First-principles data

polar orthorhombic (Pca21) HfO₂ with N on 1.56% of the anion sites and H on 1.56% of the anion sites, no external stress, supercell composition Hf₃₂O₆₂NH by DFT (LDA) (remark: not checked against measurements) -> bulk modulus (Voigt–Reuss–Hill average) 239 GPa, shear modulus G (VRH) 119 GPa
ordered Ga₀.₅Al₀.₅Sb (P4̄m2), interstitial phosphorus atom (Pᵢ), chemically ordered alloy, elemental reservoirs (Δμi = 0 for all species) by r²SCAN+rVV10 with HSE06 band edges (remark: a lower state may be missing; not checked against measurements) -> defect formation enthalpy with the Fermi energy at midgap 2.32 eV, favoured charge state with the Fermi energy at the middle of the band gap -1 e
In/F co-substituted anatase TiO₂ with 1 In on the Ti sublattice and 1 F on the O sublattice per 16 f.u., lowest-energy ordering located, σ = 0, SG Pmm2, ideal anatase setting with a ≤ b, monodomain, 0 K, fixed strain by r²SCAN+rVV10 with PBEsol's Born charges and ε∞ (remark: this method missed its lab check; the cell is polar, so this may be a frozen ferroelectric's response) -> effective k value along b over ±1 MV/cm 72.4, induced polarisation along the b axis at 1 MV/cm 6.33 μC/cm², energy-storage density W at E = 1 MV/cm (E ∥ b) 2.86 J/cm³
nickel disilicide (NiSi₂) (Fm3̄m), additional atom of zinc, kick-out configuration on an Si site by DFT-r2SCAN -> Zn Bader charge 0.24 e, local magnetic moment on Zn 0 μB, trace of the relaxation volume tensor 16.2 Å3, shortest Zn-Ni interatomic distance 2.25 angstrom, shortest Zn-Si interatomic distance 2.28 angstrom
HfO2 (Pca21), C on O's site next to interstitial H, charge 0, spin 1/2, on the O site with 3 Hf at a mean 2.10 Å, about C1 symmetry, nucleus: Hf with 6 O at 2.04 to 2.22 Å, 1 C at 2.29 Å and 1 H at 2.47 Å, 2.29 Å from the atom with the most spin by DD-PBE0 on HSE06 geometries (remark: this charge is never the stable one; the electron may be partly the host's own; the isotropic part lacks core polarization) -> ¹⁷⁷Hf isotropic hyperfine parameter a_iso 113 MHz, dipolar ¹⁷⁷Hf hyperfine coupling constant T (A∥ = a_iso + 2T) 14.7 MHz
hydroxylated SnO₂(110) surface of rutile carrying 4.7 terminal plus 4.7 bridging OH per nm², C atom (in CH3In; bonded to 3 H and In) of the adsorbed product of the step O-H* + O-InMe2* → (O)2InMe* + CH4 (earlier: InMe3 binds at O-H and loses Me as CH4), θ = 0.78 nm⁻² by r²SCAN ΔSCF on r²SCAN+rVV10 geometries (remark: not checked against measurements; the product may have lower forms) -> C 1s core-electron binding energy shift (ΔCEBE) from C attached to 3 H and one In in gaseous Me3In -0.04 eV, initial-state term of the C 1s BE shift, ref. C bonded to 3 H and In in gaseous InMe3 1.00 eV, final-state component of the C 1s XPS shift relative to C with 3 H and In neighbors in gaseous trimethylindium -1.04 eV
oxygen vacancy (V_O) close to the interface between amorphous La₂O₃ and amorphous SiO₂, 4.6 Å deep in the a-SiO₂ layer measured from interface 2, bonded to 2 Si by HISS (remark: one site in one model; the same calculation in HSE06 missed its lab check) -> (0/-2) charge transition level above the a-La₂O₃ VBM 5.16 eV
acid hydrolysis of the Si–Si bond in the silicon cluster model SiH(SiH₃)F-SiH₃ by H₃O⁺ in aqueous solution, 1 M etchant, 3 more waters treated explicitly, associative channel by r²SCAN-D4/SMD//B3LYP-D4 (remark: this method missed its lab check; the change with temperature is unreliable; probably too high, as the hydronium must stay beside the bond) -> log10 of the reaction rate per bond in 1/s from the Eyring equation at 80 °C with 1 M etchant -11.1, log10 of the reaction rate per bond in 1/s from the Eyring equation at 160 °C with 1 M etchant -8.6
amorphous Ga-Zn oxide (Ga:Zn = 1:5), Zn atom (bonded to 4 O; 2.55 Å from the defect) at interstitial H (charge +1; as a hydroxyl; nearest metals Zn at 2.5 Å, Ga at 2.5 Å, Zn at 2.5 Å, Zn at 2.6 Å and Zn at 2.7 Å) by LAK on r²SCAN geometries (remark: such values missed their lab check; a learned potential made the glass) -> ⁶⁷Zn C_Q 24.5 MHz
gas-phase reaction between RhCl₃ and SiHCl yielding the insertion product Rh(SiHCl₂)Cl₂ by PW6B95-D3(BJ)//ωB97X-D3(BJ) (remark: the same calculation in ωB97M-V missed its lab check on activation energies; a ground state's spin is unsure) -> singlet TS enthalpy at 298 K with respect to the isolated reactants (step 2 of 2) -372.1 kJ/mol
the reaction Ir(hfac)(CO)2* → Ir(CO)2* + hfac* on Ir(111) precovered with 11.2 Al per nm², 1.61 nm² cell, hfac: hexafluoroacetylacetonate by harmonic transition-state theory on RPBE//rev-vdW-DF2 (remark: the surface itself rearranges; it may split as it lands; the search may have missed a lower arrangement of the layer; the saddle is mainly another motion than the bond's breaking; may be too fast, as any rise to the separated fragments isn't counted; further bonds break past the saddle) -> log10(kf/s⁻¹) at 200 °C 9.9, log10(kf/s⁻¹) at 300 °C 10.4, log10(kf/s⁻¹) at 400 °C 10.8
Al₂O₃ on SiO₂ (both amorphous), O atom (bonded to 1 Si at 1.66 Å and 2 Al at 1.79 to 1.93 Å; 3.3 Å from the defect's centre; 0.2 Å into the amorphous Al2O3 from the interface) at an O vacancy with added 2 H (charge 0; 0.8 Å into the amorphous Al2O3 from the interface) in a stack by r²SCAN ΔSCF on HSE06 geometries (remark: atoms' shifts narrowly missed their lab check; one small model of the interface) -> ΔBE(O 1s) vs. the interior mean of defect-free amorphous Al₂O₃ 0.23 eV
argutite (germanium(IV) oxide), gold atom occupying a germanium lattice site (Au_{Ge}), charge 0, spin 1/2, about C2h symmetry, nucleus: Au with 6 O at 1.96 to 2.10 Å, part of the defect and with the most spin by DD-PBE0 on HSE06 geometries (remark: transition-metal guests' couplings missed their lab check; the orbital term is left out, and may be large) -> isotropic hyperfine parameter a for ¹⁹⁷Au -120 MHz, gold-197 anisotropic hf parameter b (A∥ = a + 2b) 19.9 MHz
amorphous Si₃N₄ with F and NH surface densities of 4.3 and 4.3 nm⁻², respectively, etch step (*N)2(*NH)SiF + COF2(g) → (*N)2SiF2 + *NH(COF) (COF2 breaking the Si-N back bond (to *NH)), site: Si, initial bonds: F 1.59 Å, N 1.69 Å, N 1.80 Å, N 1.84 Å, bond broken: 1.69 Å, cell area: 1.16 nm² by RPBE//r²SCAN+rVV10 (remark: not checked against measurements; one patch of a glass that a learned potential made; one site of one small amorphous model; the surface is metastable, as it has a lower form) -> reactant adsorption energy (negative if bound) 0.08 eV
threefold-coordinated Si atom with one dangling bond and three O neighbours, near the interface between SiO₂ and Si₀.₇₅Ge₀.₂₅(110) strained to the Si lattice, 4.3 Å into the amorphous SiO2 from interface 2, total charge 0, reaction: Si-H + HCl → Si-Cl + H2 by HISS (remark: one path at one site in one model; an end point may not be fully relaxed; the reactants have a lower arrangement; not checked against measurements) -> forward reaction barrier 1.16 eV, total-energy change from initial to final state -1.51 eV
one Br atom on free-standing graphene with a divacancy whose 4 rim atoms are replaced by N and O in turn, at the transition state for passing through by rev-vdW-DF2 on r²SCAN+rVV10 geometries (remark: bonds of the sheet break open) -> total magnetic moment 0.58 μB
the reaction Rh(acac)(cod)* → Rh(cyclo[CH2CH2CHCHCH2CHCHCH])(acac)* + H* on Rh(211) precovered with 5.6 CH3 per nm², 1.78 nm² cell, acac: acetylacetonate, cod: 1,5-cyclooctadiene by rev-vdW-DF2 (remark: this method missed its lab check on clean surfaces' barriers; the clean surface was searched harder than the layer; it binds differently on the clean surface) -> ETS(covered) − ETS(clean), both relative to the gas phase 3.24 eV
Al(111) (clean surface), ordered monolayer of the amine C6H7N (R-NH2 → RNH2*, R = phenyl), areal density 3.63 nm⁻², 1-molecule supercell by rev-vdW-DF2 (remark: not checked against measurements) -> bare-surface work function Φ0 4.25 eV
excess Mo atom in non-crystalline Ge₂As₃Se₅, charge q = +1, average of all cells by DFT-r2SCAN (remark: not checked against measurements; a learned potential made the glass; the guest binds to a flaw of the glass in some cells) -> migration barrier over 10 Å from the lowest-energy site 2.01 eV
Si₃N₄ on polar GaN surfaces, N vacancy (charge +3; 4.0 Å into the amorphous Si3N4 from the interface at the N face (000-1) of GaN; nearest its centre are Si at 1.7 Å, N at 1.7 Å and N at 2.1 Å) in a stack by PBEsol on HSE06 geometries (remark: atoms' shifts narrowly missed their lab check; one small model of the interface) -> initial-state N 1s BE shift due to the defect for the atom with the higher of 2 distinct values 3.1 Å from its center 1.25 eV, initial-state Si 2p BE shift due to the defect for the atom with the lower of 2 distinct values 3.1 Å from its center 0.81 eV, initial-state Si 2p BE shift due to the defect for the atom with the higher of 2 distinct values 3.1 Å from its center 1.27 eV, defect-induced initial-state Si 2p core-level shift for one atom 3.4 Å from the defect center 1.68 eV
an O vacancy near the interface of Al2O3 on In-terminated InAs(001), 0.2 Å into the InAs from interface 2, the lower cation-terminated (001) face of InAs against Al2O3, at a site bonded to 1 Al + 2 In, Fermi level at the VBM of InAs, against O2 molecules by HISS (remark: one site in one model; not checked against measurements) -> ΔHf (q = 0) 3.14 eV
H₃PO₄-induced splitting of Hf(OH)₃-OHf(OH)₃ (HfO₂ model cluster) at its Hf–O bond under aqueous conditions, 3 additional explicit waters, etchant concentration 1 mol L⁻¹, via initial coordination of the entering ligand to the metal, not the lowest route located by ωB97M-V/SMD//B3LYP-D4 (remark: this method missed its lab check; the metal has fewer neighbors than in many solids, so may react far more easily than its film; the metal may hold too few waters; ωB97M-V's barriers on metals are below measured ones; forms with a further bridge, which can be much lower, were left out) -> ΔG‡(25 °C, largest rise from reactants or any earlier minimum) 64.1 kJ/mol
titanium disilicide (TiSi₂) (Fddd), chromium atoms randomly occupying titanium lattice sites, Mott two-current model, 11.9 in every 100 lattice sites, equivalent to 36% of Ti sites, spins initialized ferromagnetically, lattice vibrations neglected, direction-averaged by LDA + Kubo-Greenwood on PBEsol geometries (remark: spin mixing could raise it) -> residual (zero-temperature) resistivity 151 μΩ·cm, ρ_res/c (c = defect concentration) 13 μΩ cm per % of sites
substitutional N on the O site near the interface of SiO₂ on the polar faces of Al₀.₂₅Ga₀.₇₅N, 5.6 Å inside a-SiO₂, from interface 1, the metal face (0001) of Al₀.₂₅Ga₀.₇₅N against SiO₂, at a 2-fold Si-coordinated site by DFT-HSE06 (remark: one site in one model) -> total spin moment in charge state -1 0.00 μB, shortest bond distance from the N atom, to a neighbouring Si, charge state -1 1.626 angstrom, intrinsic atomic orbital charge, N atom, q = -1 -1.23 e
wurtzite aluminium nitride, titanium atom occupying an aluminum lattice site (Ti_{Al}), total magnetization (μB): 0 for q = +1, 1 for q = 0 by HSE06 + one-dimensional multiphonon theory (remark: from an extrapolated curve; other routes probably dominate; such values missed their lab check badly, and real capture can be far faster) -> direct multiphonon electron capture cross-section at 300 K, charge state +1 5.1e-19 cm², direct multiphonon electron capture cross-section at 150 K, charge state +1 7.7e-19 cm², direct multiphonon electron capture cross-section at 450 K, charge state +1 6e-19 cm², direct multiphonon electron capture coefficient at 300 K for the defect in charge state +1 1.1e-11 cm³/s, thermal activation energy of σn near 300 K, electron capture at q = +1 0.00 eV
reaction cyclo[CCCH2CCHCHCHCH]* → CH2CCHCHCHCHCC* on Al/Cu-terminated θ-CuAl2(101) by rev-vdW-DF2 -> length of the breaking C-C bond at the TS 2.44 angstrom, magnitude of the imaginary frequency at the transition state in the rigid-slab approximation 221 cm⁻¹, q_ads(TS), net Bader charge -1.80 e, change in forward activation energy on including zero-point energy -0.09 eV
alpha-quartz silicon(IV) oxide (P3₂21), interstitial boron atom (Bᵢ), net spin moment: 0 μB for charge -1, 1 μB for charge -2, metastable defect configuration for charge -2 by DD-r²SCAN -> offset ΔQ of the potential energy curve minima for charge states -1 and -2 3.60 amu^½ Å, largest shift in atomic position between the relaxed -1 and -2 charge states 0.49 angstrom
interstitial O near the interface of SiO2 on the polar faces of 4H-SiC, 7.2 Å into the 4H-SiC from interface 1, the Si face, (0001), of 4H-SiC against SiO2, bonded to 1 C + 2 Si at charge +2, bonded to 4 Si at charge -2 by TASK (remark: one site in one model; one charge is only metastable; its depth differs with its charge; the same calculation in HSE06 missed its lab check) -> +2/+1 trap level above the valence band edge of 4H-SiC -0.40 eV, +1/0 trap level above the valence band edge of 4H-SiC -0.15 eV
zinc blende gallium monoarsenide, gallium-tellurium pair (Ga_{As}–Te_{As}), ground-state configuration in each charge state by DFT-r2SCAN -> (0/−1) acceptor level above the valence band 0.35 eV, pressure dependence of the (0/-1) level above EV, d(ET − EV)/dP 3 meV/GPa, d(EC − ET)/dp, 0/-1 level 107 meV/GPa
uncovered W(110) substrate, one impact of a neutral 5 eV O atom, incidence along the surface normal, lateral distance 0.87 Å to an W at the top and 0.84 Å to an W 2.1 Å below the top, slab temperature 0 K, at peak projectile force by PBEsol on r²SCAN geometries (remark: not checked against measurements; one trajectory, not a mean) -> potential energy V (zero for the slab at rest with the projectile far away) 0.47 eV
organosilicate glass (SiCOH) with one methyl group to three Si (modelled as Si30C10O55H30), reaction Si-CH3 + HBr → Si-Br + CH4 of one molecule with one Si-CH3 bond, at one 1.84 Å bond picked for a low transition state, with the attacked Si bonded to 3 O and 1 C, and the leaving C to 3 H and 1 Si at angles of 111°, 111° and 111° to the bond by r²SCAN on r²SCAN+rVV10 geometries (remark: the same calculation in r2SCAN+rVV10 missed its lab check on reaction energies; the glass is a bond-switching model) -> ΔEr (free gas + empty glass → reacted glass + free gaseous byproduct, < 0 if favorable) -0.95 eV
H₂(ad) → 2 H(ad) on the Me-amd-precovered Ru(101̄5) surface, 2.4 Me-amd per nm², 1.69 nm² cell, Me-amd: N,N'-dimethylacetamidinate by optB88-vdW//rev-vdW-DF2 (remark: not checked against measurements; an adsorbed state may be short-lived; it may split as it lands) -> reaction energy relative to isolated adsorbed species, without coadsorbate interactions -0.70 eV